{"formula": "HfO2", "sg": "P42/nmc", "case": "point defect W_Hf, x_W = 6.25%", "xc": "SOGGA", "net μ_spin per cell [μ_B]": 1.997, "maximum local spin moment [μ_B]": 1.517}
{"formula": "MgB4", "sg": "Pnma", "case": "point defect Fe_B (6-fold site), 1-in-32 replacement", "xc": "PBEsol+SOC", "remark": "doubtful: the moment doesn't fit the electron count, so bands are partly filled on this k-mesh", "net μ_spin per cell [μ_B]": 0.556, "maximum local spin moment [μ_B]": 0.280, "largest single-atom μ_orb (magnitude) [μ_B]": 0.004}
{"formula": "Lu2TiO5", "sg": "P21/m", "case": "point defect Ti_i^{0}, cell size N_atoms = 32", "xc": "DFT-r2SCAN", "remark": "doubtful", "net μ_spin per cell [μ_B]": 2}
{"formula": "BS2", "sg": "P21/c", "case": "point defect Ge_B (site 2 of 2), 1-in-8 replacement", "xc": "r²SCAN+D3(BJ)-ATM", "net μ_spin per cell [μ_B]": 0.994, "maximum local spin moment [μ_B]": 0.099}
{"formula": "CsHPtF6", "sg": "C2", "case": "point defect Fe_Pt, 1-in-4 replacement", "xc": "r²SCAN+rVV10", "net μ_spin per cell [μ_B]": 4, "maximum local spin moment [μ_B]": 3.175}
{"formula": "Cd3SSeTe", "sg": "Cc", "case": "Bi substituting for Te, 1 in 6", "xc": "DFT-PBEsol", "remark": "doubtful", "net μ_spin per cell [μ_B]": 0.280, "maximum local spin moment [μ_B]": 0.070}
{"formula": "HfGeO4", "sg": "C2/c", "case": "point defect P_O, 1-in-16 replacement", "xc": "DFT-PBEsol", "net μ_spin per cell [μ_B]": 0.999, "maximum local spin moment [μ_B]": 0.272}
{"formula": "BaO3", "sg": "Aea2", "case": "P substituting for O (5-fold site), 8.33% P", "xc": "DFT-PBEsol", "net μ_spin per cell [μ_B]": 1, "maximum local spin moment [μ_B]": 0.111}
{"formula": "wurtzite ZnS", "sg": "P63mc", "case": "point defect Hf_Zn, 1-in-18 replacement", "xc": "DFT-PBEsol", "remark": "doubtful: the moment doesn't fit the electron count, so bands are partly filled on this k-mesh", "net μ_spin per cell [μ_B]": 1.75, "maximum local spin moment [μ_B]": 0.649}
{"formula": "M-type LuTaO4", "case": "point defect Cr_Lu, 1-in-4 replacement", "xc": "DFT-PBEsol", "net μ_spin per cell [μ_B]": 3, "maximum local spin moment [μ_B]": 2.488}
{"formula": "In4GaAlN6", "sg": "R3", "case": "point defect V_In^{0} (site 2 of 2), cell size N_atoms = 24", "xc": "r²SCAN+D3(BJ)", "net μ_spin per cell [μ_B]": 3, "maximum local spin moment [μ_B]": 0.642}
{"formula": "K2PbHfSe4", "sg": "P2/m", "case": "point defect K_Pb^{0}, cell size N_atoms = 32", "xc": "r²SCAN+rVV10", "remark": "doubtful", "net μ_spin per cell [μ_B]": 0.000, "maximum local spin moment [μ_B]": 0.000}
{"formula": "In2PAs", "sg": "Cm", "case": "point defect Fe_In (site 1 of 8), 1-in-16 replacement", "xc": "DFT-PBEsol", "remark": "doubtful: it relaxed to a cell whose proportions differ from the given one's by over 8%", "net μ_spin per cell [μ_B]": 3.843, "maximum local spin moment [μ_B]": 2.853}
{"formula": "Ga2Al4P3Sb3", "sg": "P-4m2", "case": "point defect P_Al^{0} (site 1 of 2), cell size N_atoms = 24", "xc": "DFT-r2SCAN", "net μ_spin per cell [μ_B]": 0.000, "maximum local spin moment [μ_B]": 0.000}
{"formula": "Rb3KCu2P2", "sg": "Pm", "case": "neutral Rb vacancy (site 2 of 3), 32-atom cell", "xc": "N12", "remark": "doubtful", "net μ_spin per cell [μ_B]": 0.000, "maximum local spin moment [μ_B]": 0.000}
{"formula": "Li3NbO4", "sg": "I-43m", "case": "Y substituting for Nb, 1 in 4", "xc": "DFT (LDA)", "net μ_spin per cell [μ_B]": 2, "maximum local spin moment [μ_B]": 0.251}
{"formula": "Bi2OS2", "sg": "P4/nmm", "case": "C substituting for S (4-fold site), 25% C", "xc": "rVV10", "remark": "doubtful: the moment doesn't fit the electron count, so bands are partly filled on this k-mesh", "net μ_spin per cell [μ_B]": 1.276, "maximum local spin moment [μ_B]": 0.755}
{"formula": "RbKI2O6", "sg": "Pm", "case": "neutral H interstitial, 30-atom cell", "xc": "AM05", "net μ_spin per cell [μ_B]": 1, "maximum local spin moment [μ_B]": 0.663}
{"formula": "Ga2AlP3", "sg": "Cc", "case": "point defect V_Al^{0}, cell size N_atoms = 48", "xc": "DFT-HSE06", "remark": "doubtful", "net μ_spin per cell [μ_B]": 3}
{"formula": "β-MgMoO4", "sg": "C2/m", "case": "Cu substituting for Mg (site 1 of 2), 1 in 4", "xc": "PBEsol+SOC", "net μ_spin per cell [μ_B]": 0.997, "maximum local spin moment [μ_B]": 0.616, "largest single-atom μ_orb (magnitude) [μ_B]": 0.104}
{"formula": "orthorhombic FeSi2", "case": "point defect S_Si (site 2 of 2), 1-in-16 replacement", "xc": "TASK", "remark": "doubtful", "net μ_spin per cell [μ_B]": 2}
{"formula": "pyroxene CaZnGe2O6", "case": "point defect Ga_Ge, 1-in-8 replacement", "xc": "DFT-r2SCAN", "net μ_spin per cell [μ_B]": 1, "maximum local spin moment [μ_B]": 0.356}
{"formula": "beta′-LiNiPO4", "case": "point defect Ge_P, 1-in-6 replacement", "xc": "mBEEF", "net μ_spin per cell [μ_B]": 11, "maximum local spin moment [μ_B]": 1.662}
{"formula": "InTeI", "sg": "C2/m", "case": "neutral Te-on-I antisite, 36-atom cell", "xc": "r²SCAN+D3(BJ)", "net μ_spin per cell [μ_B]": 1, "maximum local spin moment [μ_B]": 0.497}